Computed values

We ran GW (G₀W₀@r2SCAN) on In7AlAs8 (F-43m) and found that its Z(VBM) is 0.74, its quasiparticle weight at the conduction band minimum is 0.76 and its calculated band gap including spin-orbit coupling is 0.59 eV.

When BeCuGaSe<sub>3</sub> (Cm) is calculated with GW (G₀W₀@r2SCAN), the Z(VBM) is 0.73 and the quasiparticle weight at the conduction band minimum is 0.80.

We ran GW (G₀W₀@r2SCAN) on Cu<sub>2</sub>Se<sub>3</sub>SiTeZn (Cm) and found that its Z(VBM) is 0.72 and its quasiparticle weight at the conduction band minimum is 0.77.

We ran GW (G₀W₀@r2SCAN) on Rb2PtAs2 (Cmcm) and found that its Z(VBM) is 0.72 and its quasiparticle weight at the conduction band minimum is 0.77.

We ran GW (G₀W₀@r2SCAN) on lanthanum copper oxyselenide (LaCuOSe) (P4/nmm) and found that its Z(VBM) is 0.74 and its quasiparticle weight at the conduction band minimum is 0.80.

When Ag<sub>2</sub>In<sub>2</sub>SSe<sub>3</sub> (C2) is calculated with GW (G₀W₀@r2SCAN), the Z(VBM) is 0.75 and the quasiparticle weight at the conduction band minimum is 0.78.

When CdCu<sub>2</sub>GeS<sub>3</sub>Se (Cm) is calculated with GW (G₀W₀@r2SCAN), the Z(VBM) is 0.69 and the quasiparticle weight at the conduction band minimum is 0.75.

We ran GW (G₀W₀@HSE06) on As<sub>4</sub>Cu<sub>2</sub>Sr<sub>3</sub>Zn<sub>2</sub> (P-3m1) and found that its Z(VBM) is 0.77 and its quasiparticle weight at the conduction band minimum is 0.80.

We ran GW (G₀W₀@r2SCAN) on PtSSn (Pca2<sub>1</sub>) and found that its Z(VBM) is 0.78 and its quasiparticle weight at the conduction band minimum is 0.78.

We ran GW (G₀W₀@HSE06) on LiNbO3-type O<sub>3</sub>PbZn and found that its Z(VBM) is 0.76 and its quasiparticle weight at the conduction band minimum is 0.81.

When La<sub>4</sub>O<sub>4</sub>Se<sub>3</sub> (Amm2) is calculated with GW (G₀W₀@r2SCAN), the Z(VBM) is 0.76 and the quasiparticle weight at the conduction band minimum is 0.77.

When kesterite Cu2ZnGeS4 (I-4) is calculated with GW (G₀W₀@r2SCAN), the Z(VBM) is 0.71 and the quasiparticle weight at the conduction band minimum is 0.77.

We ran GW (G₀W₀@r2SCAN) on CdZn2O3 (Cc) and found that its Z(VBM) is 0.70 and its quasiparticle weight at the conduction band minimum is 0.77.

We ran GW (G₀W₀@r2SCAN) on Cu4CdZnSn2S8 (P-42m) and found that its Z(VBM) is 0.64 and its quasiparticle weight at the conduction band minimum is 0.70.

When AsCu<sub>3</sub>S<sub>2</sub>Se<sub>2</sub> (C2) is calculated with GW (G₀W₀@HSE06), the Z(VBM) is 0.70 and the quasiparticle weight at the conduction band minimum is 0.72.

We ran GW (G₀W₀@HSE06) on AgO<sub>14</sub>P<sub>4</sub>Ru<sub>2</sub> (P-1) and found that its Z(VBM) is 0.69 and its quasiparticle weight at the conduction band minimum is 0.70.

When ordered Sc<sub>0.125</sub>Al<sub>0.875</sub>N (Cm) is calculated with GW (G₀W₀@r2SCAN), the Z(VBM) is 0.79 and the quasiparticle weight at the conduction band minimum is 0.83.

We ran GW (G₀W₀@r2SCAN) on CuPS<sub>3</sub> (P4<sub>2</sub>/mnm) and found that its Z(VBM) is 0.70 and its quasiparticle weight at the conduction band minimum is 0.75.

We ran GW (G₀W₀@HSE06) on AsAuO<sub>3</sub> (C2/m) and found that its Z(VBM) is 0.76 and its quasiparticle weight at the conduction band minimum is 0.78.

When YCuS2 (Pnma) is calculated with GW (G₀W₀@r2SCAN), the Z(VBM) is 0.72 and the quasiparticle weight at the conduction band minimum is 0.78.

When Ag<sub>2</sub>CdGeSeTe<sub>3</sub> (Cm) is calculated with GW (G₀W₀@HSE06), the Z(VBM) is 0.75 and the quasiparticle weight at the conduction band minimum is 0.76.

When cubic silver phosphate is calculated with GW (G₀W₀@r2SCAN), the Z(VBM) is 0.76 and the quasiparticle weight at the conduction band minimum is 0.82.

We ran GW (G₀W₀@r2SCAN) on BaCu2S2 (Pnma) and found that its Z(VBM) is 0.72 and its quasiparticle weight at the conduction band minimum is 0.79.

We ran GW (G₀W₀@r2SCAN) on Zr2Ni2InBi (I-42d) and found that its Z(VBM) is 0.75 and its quasiparticle weight at the conduction band minimum is 0.71.

When CuInSe<sub>4</sub>Sn (I-4) is calculated with GW (G₀W₀@r2SCAN), the Z(VBM) is 0.69 and the quasiparticle weight at the conduction band minimum is 0.76.

We ran GW (G₀W₀@HSE06) on AgSSb (Pnma) and found that its Z(VBM) is 0.77 and its quasiparticle weight at the conduction band minimum is 0.79.

When AgCuIn<sub>2</sub>S<sub>4</sub> (I-42m) is calculated with GW (G₀W₀@r2SCAN), the Z(VBM) is 0.65 and the quasiparticle weight at the conduction band minimum is 0.71.

When ZnO (F-43m) is calculated with GW (G₀W₀@r2SCAN), the Z(VBM) is 0.75 and the quasiparticle weight at the conduction band minimum is 0.81.

We ran GW (G₀W₀@HSE06) on AsCu<sub>3</sub>O<sub>4</sub> (I-42m) and found that its Z(VBM) is 0.68 and its quasiparticle weight at the conduction band minimum is 0.78.

When Ca<sub>2</sub>CuP<sub>3</sub>Zn<sub>2</sub> (P6<sub>3</sub>/mmc) is calculated with GW (G₀W₀@r2SCAN), the Z(VBM) is 0.75 and the quasiparticle weight at the conduction band minimum is 0.78.

When GaHf<sub>2</sub>Ni<sub>2</sub>Sb (I-42d) is calculated with GW (G₀W₀@r2SCAN), the Z(VBM) is 0.77 and the quasiparticle weight at the conduction band minimum is 0.73.

When AgTaS3 (Cmcm) is calculated with GW (G₀W₀@HSE06), the Z(VBM) is 0.78 and the quasiparticle weight at the conduction band minimum is 0.78.